Relaxed structures from a DFT study of Si substituting for Al at the metastable form of the coincidence interface of Al-terminated θ-CuAl2(001) with N-terminated WC-type TaN(0001)

They can include metastable forms and reference structures, such as a clean host or a free molecule. Learned potentials proposed many of the starting structures, and made any amorphous part.

A slab (Al70Cu35N60Ta45), relaxed in r2SCAN with the first 48 atoms held:
210
Lattice="6.0007 6.0007 0 -12.0015 6.0007 0 0 0 35.68" pbc="T T F"
Ta 0.406 1.334 13.439
Ta 2.379 3.336 13.401
Ta -6.038 5.78 13.444
Ta -8.828 6.54 13.379
Ta -4.007 7.711 13.428
Ta -4.772 10.523 13.443
Ta -2.414 2.139 13.466
Ta -5.202 2.934 13.484
Ta -0.398 4.147 13.478
Ta -3.206 4.921 13.535
Ta 4.409 5.306 13.467
Ta 1.585 6.112 13.48
Ta -1.187 6.921 13.515
Ta -6.847 8.548 13.485
Ta -2.041 9.744 13.464
N 0.813 2.938 14.83
N -1.954 3.702 14.824
N -4.922 4.561 14.791
N -7.68 5.395 14.809
N 0.007 5.747 14.82
N -10.389 6.131 14.807
N -2.795 6.582 14.825
N -5.625 7.399 14.766
N 2.019 7.687 14.844
N -8.499 8.133 14.788
N -3.623 9.255 14.849
N -1.195 0.928 14.883
N 2.797 4.888 14.87
N -6.329 10.164 14.871
N -0.79 8.56 15.039
Al -6.528 4.344 15.823
Al -5.279 8.895 15.844
Al -0.747 2.615 15.869
Al 3.145 6.457 15.865
Al -8.827 6.557 15.943
Al -2.45 8.074 15.897
Al -5.905 11.74 15.856
Al 2.391 3.307 15.981
Cu -4.434 6.116 15.994
Al 0.831 8.003 16.276
Cu -2.296 4.646 16.617
Al 0.194 5.395 16.667
Al -6.345 6.666 17.546
Al -4.558 4.31 17.619
Cu -1.106 0.701 17.705
Cu -2.805 2.608 17.842
Cu -3.472 9.281 17.811
Cu -8.476 8.254 17.87
N -1.285 1.008 6.515
N 0.716 3.008 6.51
N -2.081 3.806 6.535
N -4.876 4.602 6.535
N 2.718 5.01 6.513
N -7.678 5.402 6.508
N -0.08 5.806 6.534
N -10.485 6.207 6.499
N -2.877 6.602 6.536
N -5.68 7.405 6.512
N 1.92 7.806 6.534
N -8.483 8.209 6.498
N -0.877 8.601 6.533
N -3.679 9.405 6.512
N -6.485 10.209 6.506
Ta 0.368 1.355 7.565
Ta -2.43 2.154 7.592
Ta -5.227 2.951 7.6
Ta 2.369 3.357 7.561
Ta -0.429 4.154 7.59
Ta -3.226 4.951 7.605
Ta 4.369 5.357 7.573
Ta -6.029 5.753 7.578
Ta 1.571 6.155 7.591
Ta -8.831 6.555 7.553
Ta -1.227 6.951 7.603
Ta -4.029 7.754 7.579
Ta -6.83 8.556 7.566
Ta -2.028 9.753 7.578
Ta -4.831 10.555 7.564
N -1.212 0.933 9.141
N 0.786 2.935 9.135
N 2.791 4.938 9.14
N -7.603 5.324 9.136
N -10.412 6.129 9.124
N -5.606 7.33 9.14
N -8.407 8.135 9.124
N -3.603 9.326 9.14
N -6.409 10.132 9.134
N -2.01 3.733 9.162
N -4.803 4.528 9.163
N -0.008 5.734 9.162
N -2.801 6.525 9.165
N 1.991 7.733 9.161
N -0.803 8.526 9.162
Ta 0.388 1.331 10.542
Ta 2.391 3.334 10.535
Ta -8.81 6.53 10.525
Ta -6.809 8.534 10.547
Ta -4.809 10.529 10.542
Ta -2.409 2.132 10.571
Ta -5.208 2.931 10.581
Ta -0.411 4.133 10.568
Ta -3.208 4.929 10.588
Ta 4.394 5.333 10.554
Ta -6.007 5.731 10.555
Ta 1.593 6.134 10.57
Ta -1.205 6.93 10.585
Ta -4.006 7.725 10.554
Ta -2.004 9.727 10.557
N -1.21 0.93 11.993
N 0.785 2.931 11.978
N -2.016 3.737 12.025
N -4.814 4.538 12.026
N 2.799 4.939 11.992
N -7.615 5.332 11.98
N -0.01 5.74 12.019
N -10.423 6.134 11.968
N -2.799 6.519 12.026
N -5.626 7.348 11.982
N 1.987 7.739 12.019
N -8.414 8.142 11.964
N -0.809 8.538 12.023
N -3.607 9.33 11.986
N -6.409 10.135 11.997
Cu 1.28 1.31 17.716
Cu 2.127 6.452 18.096
Cu -0.422 3.418 18.172
Cu -6.98 3.912 18.222
Cu -3.812 6.722 18.24
Cu -6.102 9.135 18.197
Al -8.841 5.572 18.511
Al 3.82 4.65 18.889
Al -2.356 4.776 19.222
Al -1.705 7.681 19.204
Al -5.545 11.47 19.327
Al 0.28 5.652 19.531
Al 1.693 2.956 19.624
Al -1.565 1.515 19.818
Al -4.391 2.577 19.766
Al -5.596 5.452 19.814
Al -7.351 7.472 19.897
Al -4.397 8.611 19.92
Cu -0.574 3.587 20.644
Cu 2.391 6.365 20.632
Cu -9.63 6.633 20.577
Cu -6.548 3.359 20.693
Cu -3.521 6.421 20.722
Cu -6.537 9.582 20.691
Al -7.644 5.44 21.742
Al 4.437 5.519 21.836
Al 0.376 1.489 21.852
Al -1.518 5.544 21.914
Al -2.568 8.482 21.928
Al -4.52 10.506 21.892
Al -2.671 2.52 22.015
Al -4.527 4.382 22.025
Al 1.438 4.464 21.972
Al -5.656 7.345 21.99
Al 0.386 7.404 21.983
Al -8.68 8.589 22.003
Cu -0.604 3.495 23.077
Cu -3.55 6.454 23.14
Cu -6.599 3.476 23.163
Cu -9.632 6.479 23.153
Cu 2.423 6.467 23.179
Cu -6.565 9.501 23.162
Al -8.636 4.379 24.068
Al -5.862 11.707 24.068
Al 3.35 4.374 24.237
Al -2.605 4.473 24.244
Al 0.358 5.462 24.205
Al -7.543 7.396 24.179
Al -4.511 8.444 24.155
Al -1.612 1.616 24.337
Al -4.647 2.544 24.291
Al 1.348 2.51 24.319
Al -5.654 5.514 24.342
Al -1.551 7.438 24.418
Al -9.766 6.165 25.638
Cu -3.658 6.532 25.589
Cu -0.589 3.544 25.679
Cu -6.806 3.582 25.676
Al -6.292 9.613 25.702
Al 2.405 6.496 25.816
Cu -3.003 2.907 26.07
Cu 1.872 4.14 26.279
Cu -6.012 7.241 26.254
Al -3.296 9.373 26.446
Cu 0.048 5.82 26.606
Al -8.465 8.257 26.55
Cu -5.863 11.702 26.805
Al -4.864 4.669 26.906
Cu -1.732 7.553 26.931
Cu 0.808 8.103 26.888
Cu 1.022 1.963 27.003
Al -2.239 5.064 27.056
Al -7.552 5.527 27.171
Al -1.413 1.558 27.383
Al 4.016 4.834 27.529
Al -4.066 7.227 28.003
Al -0.071 3.853 28.266
Al -5.162 9.824 28.339
Al -9.807 6.23 28.37
Al 1.771 6.041 28.533
Al -0.686 9.226 28.48
Al -3.506 2.778 28.618
Al -6.961 7.874 28.773
Al 2.462 3.09 28.875
Al -0.926 6.456 29.054
Al -5.852 5.582 29.426
Al -3.231 5.171 29.643

A slab (Al69Cu35N60SiTa45), relaxed in r2SCAN with the first 48 atoms held:
210
Lattice="6.0007 6.0007 0 -12.0015 6.0007 0 0 0 35.68" pbc="T T F"
Ta 0.406 1.334 13.439
Ta 2.379 3.336 13.401
Ta -6.038 5.78 13.444
Ta -8.828 6.54 13.379
Ta -4.007 7.711 13.428
Ta -4.772 10.523 13.443
Ta -2.414 2.139 13.466
Ta -5.202 2.934 13.484
Ta -0.398 4.147 13.478
Ta -3.206 4.921 13.535
Ta 4.409 5.306 13.467
Ta 1.585 6.112 13.48
Ta -1.187 6.921 13.515
Ta -6.847 8.548 13.485
Ta -2.041 9.744 13.464
N 0.813 2.938 14.83
N -1.954 3.702 14.824
N -4.922 4.561 14.791
N -7.68 5.395 14.809
N 0.007 5.747 14.82
N -10.389 6.131 14.807
N -2.795 6.582 14.825
N -5.625 7.399 14.766
N 2.019 7.687 14.844
N -8.499 8.133 14.788
N -3.623 9.255 14.849
N -1.195 0.928 14.883
N 2.797 4.888 14.87
N -6.329 10.164 14.871
N -0.79 8.56 15.039
Al -6.528 4.344 15.823
Al -5.279 8.895 15.844
Al -0.747 2.615 15.869
Al 3.145 6.457 15.865
Al -8.827 6.557 15.943
Al -2.45 8.074 15.897
Al -5.905 11.74 15.856
Al 2.391 3.307 15.981
Cu -4.434 6.116 15.994
Al 0.831 8.003 16.276
Cu -2.296 4.646 16.617
Al 0.194 5.395 16.667
Al -6.345 6.666 17.546
Al -4.558 4.31 17.619
Cu -1.106 0.701 17.705
Cu -2.805 2.608 17.842
Cu -3.472 9.281 17.811
Cu -8.476 8.254 17.87
N -1.285 1.008 6.515
N 0.716 3.008 6.51
N -2.081 3.806 6.535
N -4.876 4.602 6.535
N 2.718 5.01 6.513
N -7.678 5.402 6.508
N -0.08 5.806 6.534
N -10.484 6.207 6.499
N -2.877 6.602 6.536
N -5.68 7.405 6.512
N 1.92 7.806 6.533
N -8.482 8.209 6.498
N -0.876 8.601 6.533
N -3.679 9.405 6.512
N -6.485 10.209 6.506
Ta 0.368 1.355 7.564
Ta -2.43 2.154 7.592
Ta -5.227 2.951 7.6
Ta 2.369 3.357 7.561
Ta -0.429 4.154 7.589
Ta -3.226 4.951 7.605
Ta 4.369 5.357 7.573
Ta -6.029 5.753 7.578
Ta 1.571 6.155 7.591
Ta -8.831 6.555 7.553
Ta -1.226 6.951 7.602
Ta -4.029 7.754 7.579
Ta -6.83 8.556 7.566
Ta -2.028 9.753 7.578
Ta -4.831 10.555 7.564
N -1.212 0.933 9.141
N 0.786 2.935 9.135
N 2.791 4.938 9.139
N -7.603 5.325 9.136
N -10.412 6.129 9.124
N -5.606 7.33 9.14
N -8.407 8.135 9.124
N -3.603 9.326 9.14
N -6.409 10.132 9.134
N -2.01 3.733 9.162
N -4.803 4.528 9.163
N -0.008 5.734 9.161
N -2.801 6.525 9.165
N 1.991 7.733 9.161
N -0.803 8.527 9.162
Ta 0.388 1.331 10.541
Ta 2.391 3.334 10.535
Ta -8.81 6.53 10.525
Ta -6.809 8.534 10.547
Ta -4.809 10.529 10.542
Ta -2.409 2.132 10.57
Ta -5.208 2.931 10.581
Ta -0.411 4.133 10.568
Ta -3.208 4.929 10.588
Ta 4.394 5.333 10.554
Ta -6.007 5.731 10.555
Ta 1.593 6.134 10.569
Ta -1.205 6.93 10.585
Ta -4.005 7.725 10.554
Ta -2.004 9.727 10.557
N -1.21 0.93 11.993
N 0.785 2.931 11.978
N -2.016 3.737 12.025
N -4.814 4.538 12.026
N 2.799 4.939 11.992
N -7.615 5.332 11.98
N -0.01 5.74 12.019
N -10.423 6.135 11.968
N -2.799 6.519 12.026
N -5.626 7.348 11.982
N 1.987 7.739 12.018
N -8.414 8.142 11.964
N -0.809 8.538 12.023
N -3.607 9.33 11.986
N -6.409 10.135 11.997
Cu 1.278 1.346 17.75
Cu 2.134 6.439 18.108
Cu -0.416 3.425 18.178
Cu -6.976 3.923 18.19
Cu -3.816 6.717 18.222
Cu -6.116 9.152 18.182
Al -8.825 5.572 18.496
Al 3.836 4.665 18.892
Al -1.708 7.687 19.145
Al -2.354 4.77 19.216
Al -5.531 11.461 19.294
Al 1.691 3.032 19.647
Al 0.257 5.697 19.563
Al -1.549 1.502 19.828
Al -4.363 2.523 19.753
Al -5.603 5.485 19.796
Al -7.345 7.492 19.894
Al -4.434 8.598 19.896
Cu -9.641 6.675 20.514
Cu -6.524 3.354 20.608
Cu -0.574 3.604 20.668
Cu 2.41 6.312 20.67
Cu -3.51 6.433 20.681
Cu -6.541 9.607 20.684
Al -7.667 5.441 21.715
Al -2.59 8.552 21.836
Al 0.374 1.507 21.87
Al 4.458 5.524 21.923
Al -1.524 5.552 21.931
Al -4.519 10.517 21.875
Al -2.661 2.509 22.005
Al -4.494 4.374 21.969
Al -5.669 7.37 21.998
Al 0.412 7.415 21.982
Al -8.665 8.619 22.013
Al 1.439 4.457 22.079
Cu -6.6 3.524 23.031
Cu -0.604 3.533 23.105
Cu -9.604 6.505 23.052
Cu -3.565 6.486 23.073
Cu 2.42 6.435 23.225
Cu -6.565 9.51 23.163
Al -8.635 4.535 24.138
Al -1.597 7.534 24.133
Al -5.678 11.639 24.127
Al -1.548 1.563 24.213
Al -7.528 7.363 24.163
Al -4.573 8.524 24.174
Al -4.596 2.557 24.313
Al -2.647 4.437 24.269
Al -5.564 5.5 24.27
Al 0.284 5.565 24.343
Al 1.372 2.393 24.35
Al 3.439 4.256 24.394
Cu -6.71 3.465 25.513
Cu -0.568 3.512 25.588
Cu -3.549 6.537 25.555
Al 2.533 6.416 25.715
Cu -0.427 0.972 26.333
Al -10.024 6.082 26.295
Cu -5.673 7.54 26.333
Al -3.244 9.162 26.318
Al -6.157 10.114 26.304
Cu -2.764 2.688 26.394
Al -7.328 5.596 26.453
Cu -1.433 7.324 26.596
Al -8.165 8.173 26.593
Al -4.643 4.473 26.664
Si -2.014 5.058 26.763
Cu 0.904 7.95 26.797
Cu 1.43 2.712 26.9
Cu 0.568 5.308 26.914
Cu 3.279 4.533 26.991
Al -0.699 3.283 28.155
Al -3.504 7.271 28.221
Al -1.125 9.3 28.159
Al 2.301 6.436 28.436
Al -4.271 10.232 28.554
Al 0.862 1.018 28.742
Al 4.935 5.209 28.715
Al -6.318 8.392 28.678
Al -5.702 5.701 28.813
Al -8.406 6.285 28.804
Al -0.556 6.506 28.83
Al -9.034 8.961 29.004
Al -4.61 2.92 29.097
Al -2.784 4.816 29.198

A slab (Al69Cu35N60SiTa45), relaxed in r2SCAN with the first 48 atoms held:
210
Lattice="6.0007 6.0007 0 -12.0015 6.0007 0 0 0 35.68" pbc="T T F"
Ta 0.406 1.334 13.439
Ta 2.379 3.336 13.401
Ta -6.038 5.78 13.444
Ta -8.828 6.54 13.379
Ta -4.007 7.711 13.428
Ta -4.772 10.523 13.443
Ta -2.414 2.139 13.466
Ta -5.202 2.934 13.484
Ta -0.398 4.147 13.478
Ta -3.206 4.921 13.535
Ta 4.409 5.306 13.467
Ta 1.585 6.112 13.48
Ta -1.187 6.921 13.515
Ta -6.847 8.548 13.485
Ta -2.041 9.744 13.464
N 0.813 2.938 14.83
N -1.954 3.702 14.824
N -4.922 4.561 14.791
N -7.68 5.395 14.809
N 0.007 5.747 14.82
N -10.389 6.131 14.807
N -2.795 6.582 14.825
N -5.625 7.399 14.766
N 2.019 7.687 14.844
N -8.499 8.133 14.788
N -3.623 9.255 14.849
N -1.195 0.928 14.883
N 2.797 4.888 14.87
N -6.329 10.164 14.871
N -0.79 8.56 15.039
Al -6.528 4.344 15.823
Al -5.279 8.895 15.844
Al -0.747 2.615 15.869
Al 3.145 6.457 15.865
Al -8.827 6.557 15.943
Al -2.45 8.074 15.897
Al -5.905 11.74 15.856
Al 2.391 3.307 15.981
Cu -4.434 6.116 15.994
Al 0.831 8.003 16.276
Cu -2.296 4.646 16.617
Al 0.194 5.395 16.667
Al -6.345 6.666 17.546
Al -4.558 4.31 17.619
Cu -1.106 0.701 17.705
Cu -2.805 2.608 17.842
Cu -3.472 9.281 17.811
Cu -8.476 8.254 17.87
N -1.285 1.008 6.515
N 0.716 3.008 6.51
N -2.081 3.806 6.535
N -4.876 4.602 6.535
N 2.718 5.01 6.513
N -7.678 5.402 6.508
N -0.08 5.806 6.534
N -10.485 6.207 6.499
N -2.877 6.602 6.536
N -5.68 7.405 6.512
N 1.92 7.806 6.534
N -8.482 8.209 6.498
N -0.877 8.601 6.533
N -3.679 9.405 6.512
N -6.485 10.209 6.506
Ta 0.368 1.355 7.565
Ta -2.43 2.154 7.592
Ta -5.227 2.951 7.6
Ta 2.369 3.357 7.561
Ta -0.429 4.154 7.59
Ta -3.226 4.951 7.605
Ta 4.369 5.357 7.573
Ta -6.029 5.753 7.578
Ta 1.571 6.155 7.591
Ta -8.831 6.555 7.553
Ta -1.227 6.951 7.603
Ta -4.029 7.754 7.579
Ta -6.83 8.556 7.566
Ta -2.028 9.753 7.578
Ta -4.832 10.555 7.564
N -1.212 0.933 9.141
N 0.786 2.935 9.135
N 2.791 4.938 9.14
N -7.603 5.324 9.136
N -10.412 6.129 9.124
N -5.606 7.33 9.14
N -8.407 8.135 9.125
N -3.603 9.326 9.14
N -6.409 10.132 9.134
N -2.01 3.733 9.162
N -4.803 4.528 9.163
N -0.008 5.734 9.161
N -2.801 6.525 9.165
N 1.991 7.733 9.161
N -0.803 8.526 9.162
Ta 0.387 1.331 10.542
Ta 2.391 3.334 10.535
Ta -8.81 6.53 10.525
Ta -6.809 8.534 10.547
Ta -4.809 10.529 10.542
Ta -2.409 2.132 10.571
Ta -5.208 2.931 10.581
Ta -0.411 4.133 10.568
Ta -3.208 4.929 10.588
Ta 4.394 5.333 10.554
Ta -6.007 5.731 10.555
Ta 1.593 6.134 10.57
Ta -1.205 6.93 10.585
Ta -4.006 7.725 10.554
Ta -2.004 9.727 10.557
N -1.211 0.93 11.993
N 0.785 2.931 11.978
N -2.016 3.737 12.025
N -4.814 4.537 12.026
N 2.799 4.939 11.992
N -7.615 5.332 11.98
N -0.01 5.74 12.019
N -10.423 6.134 11.968
N -2.799 6.518 12.026
N -5.626 7.348 11.982
N 1.987 7.739 12.019
N -8.415 8.142 11.964
N -0.809 8.538 12.023
N -3.607 9.33 11.986
N -6.409 10.135 11.997
Cu 1.283 1.329 17.74
Cu 2.128 6.445 18.101
Cu -0.425 3.43 18.168
Cu -6.972 3.897 18.219
Cu -3.803 6.718 18.227
Cu -6.113 9.13 18.187
Al -8.81 5.567 18.495
Al 3.833 4.665 18.887
Al -2.36 4.772 19.23
Al -1.711 7.68 19.214
Al -5.517 11.431 19.253
Al 1.692 3.012 19.617
Al 0.275 5.674 19.559
Al -1.534 1.51 19.824
Al -4.381 2.563 19.765
Al -5.596 5.458 19.811
Al -7.338 7.475 19.892
Al -4.418 8.596 19.912
Cu -9.64 6.668 20.509
Cu -0.568 3.594 20.648
Cu 2.423 6.347 20.637
Cu -6.541 3.357 20.683
Cu -3.515 6.43 20.707
Cu -6.543 9.604 20.672
Al -7.675 5.422 21.719
Al 0.4 1.503 21.869
Al -1.51 5.55 21.917
Al 4.491 5.555 21.896
Al -2.598 8.525 21.918
Al -4.523 10.546 21.856
Al -2.647 2.508 22.017
Al -4.517 4.371 22.006
Al 1.447 4.466 21.99
Al -5.68 7.334 21.992
Al 0.403 7.409 21.985
Al -8.67 8.624 21.982
Cu -9.593 6.523 23.042
Cu -6.64 3.485 23.134
Cu -0.584 3.488 23.093
Cu -3.558 6.482 23.118
Cu -6.571 9.504 23.112
Cu 2.444 6.469 23.18
Al -4.539 8.562 24.082
Al -2.636 4.439 24.185
Al -8.673 4.545 24.154
Al 0.398 5.435 24.227
Al -7.597 7.416 24.197
Al -5.562 11.583 24.231
Al -1.486 1.495 24.269
Al -4.693 2.538 24.321
Al 3.474 4.395 24.297
Al -5.675 5.511 24.259
Al -1.517 7.411 24.323
Al 1.4 2.391 24.354
Cu -0.582 3.5 25.65
Cu -6.803 3.576 25.609
Cu -3.637 6.559 25.56
Cu -6.359 9.647 25.641
Al 2.47 6.478 25.763
Cu -2.989 2.882 26.036
Cu 1.826 4.113 26.166
Al -5.812 7.324 26.312
Al -3.523 9.234 26.398
Al -7.997 5.652 26.551
Cu 0.17 5.857 26.626
Al -8.419 8.43 26.57
Al -4.87 4.675 26.798
Cu -1.697 7.564 26.816
Al -2.157 5.109 26.896
Cu 1.01 1.948 26.996
Al -5.306 11.524 27.02
Cu 0.828 8.177 27.064
Al -1.366 1.365 27.276
Cu 4.037 4.887 27.321
Al -0.157 3.837 28.245
Al -6.011 9.205 28.229
Al -7.038 3.57 28.256
Al -3.717 7.117 28.293
Al -2.961 3.106 28.545
Al 2.069 6.216 28.453
Si 2.383 3.504 28.615
Al -9.394 6.934 28.649
Al -6.7 6.594 28.747
Al -0.797 6.549 28.882
Al -3.56 10.3 28.887
Al -4.811 4.925 29.528
Al 0.858 8.322 29.817

A slab (Al70Cu35N60Ta45), relaxed in r2SCAN with the first 48 atoms held:
210
Lattice="6.0007 6.0007 0 -12.0015 6.0007 0 0 0 35.68" pbc="T T F"
Ta 0.406 1.334 13.439
Ta 2.379 3.336 13.401
Ta -6.038 5.78 13.444
Ta -8.828 6.54 13.379
Ta -4.007 7.711 13.428
Ta -4.772 10.523 13.443
Ta -2.414 2.139 13.466
Ta -5.202 2.934 13.484
Ta -0.398 4.147 13.478
Ta -3.206 4.921 13.535
Ta 4.409 5.306 13.467
Ta 1.585 6.112 13.48
Ta -1.187 6.921 13.515
Ta -6.847 8.548 13.485
Ta -2.041 9.744 13.464
N 0.813 2.938 14.83
N -1.954 3.702 14.824
N -4.922 4.561 14.791
N -7.68 5.395 14.809
N 0.007 5.747 14.82
N -10.389 6.131 14.807
N -2.795 6.582 14.825
N -5.625 7.399 14.766
N 2.019 7.687 14.844
N -8.499 8.133 14.788
N -3.623 9.255 14.849
N -1.195 0.928 14.883
N 2.797 4.888 14.87
N -6.329 10.164 14.871
N -0.79 8.56 15.039
Al -6.528 4.344 15.823
Al -5.279 8.895 15.844
Al -0.747 2.615 15.869
Al 3.145 6.457 15.865
Al -8.827 6.557 15.943
Al -2.45 8.074 15.897
Al -5.905 11.74 15.856
Al 2.391 3.307 15.981
Cu -4.434 6.116 15.994
Al 0.831 8.003 16.276
Cu -2.296 4.646 16.617
Al 0.194 5.395 16.667
Al -6.345 6.666 17.546
Al -4.558 4.31 17.619
Cu -1.106 0.701 17.705
Cu -2.805 2.608 17.842
Cu -3.472 9.281 17.811
Cu -8.476 8.254 17.87
N -1.285 1.008 6.515
N 0.716 3.008 6.51
N -2.082 3.806 6.535
N -4.876 4.603 6.535
N 2.718 5.011 6.513
N -7.678 5.402 6.508
N -0.08 5.806 6.534
N -10.484 6.207 6.499
N -2.877 6.602 6.536
N -5.68 7.405 6.512
N 1.92 7.806 6.534
N -8.482 8.209 6.498
N -0.877 8.601 6.533
N -3.679 9.405 6.512
N -6.485 10.209 6.506
Ta 0.368 1.355 7.565
Ta -2.43 2.154 7.592
Ta -5.227 2.952 7.6
Ta 2.369 3.357 7.561
Ta -0.429 4.154 7.59
Ta -3.226 4.952 7.605
Ta 4.369 5.357 7.573
Ta -6.029 5.753 7.578
Ta 1.571 6.155 7.591
Ta -8.831 6.555 7.553
Ta -1.227 6.951 7.603
Ta -4.029 7.754 7.579
Ta -6.83 8.556 7.566
Ta -2.028 9.753 7.578
Ta -4.832 10.555 7.564
N -1.212 0.933 9.141
N 0.786 2.935 9.135
N 2.791 4.938 9.14
N -7.603 5.325 9.136
N -10.412 6.129 9.124
N -5.606 7.33 9.14
N -8.407 8.135 9.125
N -3.603 9.326 9.14
N -6.409 10.132 9.134
N -2.01 3.733 9.162
N -4.803 4.528 9.163
N -0.008 5.734 9.162
N -2.801 6.525 9.165
N 1.991 7.733 9.161
N -0.803 8.527 9.162
Ta 0.387 1.331 10.542
Ta 2.391 3.334 10.535
Ta -8.81 6.53 10.525
Ta -6.809 8.534 10.547
Ta -4.809 10.529 10.542
Ta -2.409 2.132 10.571
Ta -5.208 2.931 10.581
Ta -0.411 4.133 10.568
Ta -3.208 4.929 10.588
Ta 4.394 5.333 10.555
Ta -6.007 5.731 10.555
Ta 1.593 6.134 10.57
Ta -1.205 6.93 10.585
Ta -4.006 7.725 10.554
Ta -2.004 9.727 10.557
N -1.211 0.93 11.993
N 0.785 2.931 11.978
N -2.016 3.737 12.025
N -4.814 4.537 12.026
N 2.799 4.939 11.992
N -7.615 5.332 11.98
N -0.01 5.74 12.019
N -10.423 6.135 11.968
N -2.799 6.518 12.026
N -5.626 7.348 11.982
N 1.987 7.739 12.019
N -8.415 8.142 11.964
N -0.809 8.538 12.023
N -3.607 9.33 11.986
N -6.409 10.135 11.997
Cu 1.286 1.329 17.743
Cu 2.124 6.446 18.103
Cu -0.428 3.431 18.17
Cu -6.972 3.888 18.213
Cu -3.808 6.719 18.23
Cu -6.114 9.128 18.186
Al -8.804 5.564 18.493
Al 3.833 4.665 18.883
Al -2.367 4.775 19.231
Al -1.715 7.673 19.219
Al -5.514 11.427 19.244
Al 1.684 3.017 19.618
Al 0.268 5.67 19.563
Al -1.542 1.503 19.828
Al -4.376 2.559 19.765
Al -5.596 5.453 19.809
Al -7.336 7.474 19.891
Al -4.421 8.597 19.912
Cu -9.645 6.668 20.501
Cu 2.416 6.341 20.643
Cu -6.538 3.351 20.669
Cu -0.582 3.589 20.653
Cu -3.524 6.43 20.717
Cu -6.549 9.605 20.664
Al -7.68 5.418 21.698
Al -4.532 10.545 21.848
Al 0.394 1.502 21.866
Al -1.519 5.548 21.926
Al 4.485 5.555 21.901
Al -2.602 8.526 21.911
Al -2.655 2.506 22.024
Al -4.516 4.376 22.009
Al 1.427 4.464 22
Al -5.682 7.332 21.999
Al 0.397 7.404 21.979
Al -8.684 8.616 21.97
Cu -9.6 6.515 23.041
Cu -6.63 3.491 23.112
Cu -0.594 3.482 23.106
Cu -3.574 6.491 23.135
Cu -6.585 9.502 23.094
Cu 2.428 6.462 23.191
Al -8.665 4.531 24.114
Al -4.565 8.57 24.118
Al -2.639 4.447 24.199
Al -7.586 7.414 24.184
Al -5.569 11.562 24.233
Al -1.495 1.478 24.268
Al -4.686 2.536 24.313
Al 3.426 4.37 24.273
Al 0.383 5.418 24.263
Al -5.667 5.518 24.296
Al -1.529 7.42 24.287
Al 1.382 2.366 24.354
Cu -6.77 3.542 25.586
Cu -3.625 6.579 25.599
Cu -6.446 9.624 25.602
Cu -0.577 3.452 25.683
Al 2.446 6.46 25.775
Cu -2.983 2.873 26.031
Cu 1.801 4.064 26.159
Al -5.757 7.406 26.402
Al -3.365 9.232 26.361
Al -7.835 5.651 26.46
Al -8.492 8.357 26.497
Cu 0.19 5.78 26.693
Al -4.866 4.661 26.799
Cu -1.608 7.508 26.77
Al -2.163 5.084 26.925
Al -5.365 11.421 27.024
Cu 1.042 1.903 27.119
Cu 0.856 8.132 27.067
Al -1.352 1.349 27.242
Cu 3.976 4.923 27.215
Al -7.073 3.549 28.236
Al -0.182 3.781 28.299
Al -3.63 7.163 28.347
Al -6.471 9.252 28.296
Al -2.979 3.053 28.547
Al 2.071 6.194 28.487
Al -9.389 6.65 28.566
Al 2.525 3.438 28.74
Al -6.713 6.559 28.756
Al -0.814 6.52 28.904
Al -3.812 9.988 28.874
Al -4.811 4.915 29.506
Al 0.815 8.324 29.805
